Computed values

Task: estimate the DD-PBE0 on HSE06 geometries result for a defect pair of an interstitial hydrogen atom and an yttrium substitutional on zirconium in monoclinic zirconium(IV) oxide (charge -1, spin 1/2, about C1 symmetry, nucleus: Zr with 7 O at 2.08 to 2.26 Å, 3.24 Å from the atom with the most spin) (remark: not checked against measurements; this charge is never the stable one).
Answer: quadrupole interaction constant eQV_zz/h for zirconium-91 -14.0 MHz

Task: estimate the DFT-HSE06 result for Sr on Hf's site next to Sr on Hf's site in HfZrO4 [Pc] (polar orthorhombic phase, Hf and Zr in alternate (001) planes, charge -1, spin 1/2, about C1 symmetry, nucleus: Zr with 7 O at 2.03 to 2.38 Å, 2.11 Å from the atom with the most spin) (remark: this charge is never the stable one; the sign means little, as η is near 1).
Answer: quadrupole interaction constant eQV_zz/h for zirconium-91 -22.1 MHz and asymmetry parameter of the electric-field-gradient (EFG) tensor 0.95